Computed values

## Sb at the bcc Mo Σ5 (210)[001] symmetric tilt GB, 1 solute atom per 0.89 nm²
r²SCAN results
remark: not checked against measurements
free-surface segregation energy from a substitutional site in bulk Mo (negative if bound) (solute left where the cleavage finds it): -2.70 eV